Computed values

[PET-MAD-S 1.6 (machine-learned potential)] TiHfGe2Si2 (space group C2): ΔE_f = -0.42 eV atom⁻¹
[GGA-PBE] willemite-II Si3N4, Vac_N⁰ center, supercell of 28 atoms, under nitrogen-rich conditions (remark: doubtful): E_form = 5.00 eV
[MACE-MPA-0 (machine-learned potential)] rhombohedral Al4C3 (space group R-3m), neutral C vacancy (5-fold site), under +1.5% of biaxial strain in the (0001) plane, 49-atom cell, Al-rich: E_form = 0.72 eV
[GGA-PBEsol] GeS (space group R3m), Cu_i⁰ center, 32-atom supercell: maximum host-atom displacement = 0.328 Å
[GGA-PBE] ordered Ge0.25Si0.75 (space group P3m1), Vac_Si⁰ center (site 7 of 9), 48-atom supercell (remark: doubtful): net spin magnetisation per cell = 0.105 μ_B, maximum spin magnetic moment on a single atom = 0.021 μ_B
[WC] CdPbTe2 (11-20) (space group R-3m), 8.8 Å slab: ionisation energy = 4.67 eV
[GGA-PBEsol] AuScGe (11-20) (space group P6_3mc), 8.6 Å slab: surface energy per unit area = 1.50 J m⁻²
[rVV10] SnGeSbGaTe5 (space group P3m1): calculated VBM–CBM gap = 0.00 eV
[GGA-PBE] ordered Hf0.5Zr0.5Si2 (space group Pmma): V/N = 16.6 Å³/atom
[GGA-PBEsol] Bi2OSe2 (space group P4/nmm), (100) surface, 8.1 Å film: electron affinity (EA) = 4.49 eV
[GGA-PBEsol] WCoP (0 0 1) (space group Pnma), 13.4 Å slab: surface energy per unit area = 2.83 J m⁻²
[r²SCAN] TiSiGe (0 0 1) (space group P2/c), 9.0 Å slab: surface energy per unit area = 1.69 J m⁻²
[LDA] pyrargyrite (Ag3SbS3), Pb_Sb center, 1-in-4 replacement: lattice parameter a = 10.39 Å, lattice parameter c = 9.140 Å, mean dopant–neighbour distance over the 3 closest atoms = 2.701 Å, ΔV/V (per-atom volumes) = -0.494 %
[GGA-PBE] cotunnite PbF2 (0 0 1), 3.9 Å slab: electron affinity (EA) = 2.41 eV
[SevenNet-l3i5 (machine-learned potential)] LiNa2N3O6 (space group Imm2): ΔE_f = -0.90 eV atom⁻¹
[LDA] SnPtS2Se2 (space group P3m1), Te substituting for S (next to 3 Pt), 1 in 8: calculated energy of the lowest unoccupied state relative to the highest occupied state = 0.000 eV